According to optB86b-vdW, Rh on the Co site (RhCo) in LaCoC₂ in P4₁ (12.5% Rh) has a theoretical highest occupied to lowest unoccupied eigenvalue gap of 0.000 eV. According to HSE06+D3(BJ), a neutral vacancy on the Y sublattice (VY) in Y₂CI₂ in P3̄m1 (45-atom cell) has a theoretical highest occupied to lowest unoccupied eigenvalue gap of 0.617 eV and a total spin moment m_s of the cell of 3 μB. According to DD-r2SCANH, neutral interstitial F (Fᵢ) in Mg₂CuAs₂O₈ in P1̄ (26-atom cell) has a theoretical highest occupied to lowest unoccupied eigenvalue gap of 3.451 eV, a total spin moment m_s of the cell of 1 μB and a max. atomic spin moment m_s of 0.802 μB. At the DFT (LDA) level, a neutral S-on-Se antisite defect (SSe) (site 4 of 8) in TiSn₄S₂Se₈ in P3m1 (45-atom cell) shows a theoretical highest occupied to lowest unoccupied eigenvalue gap of 0.000 eV.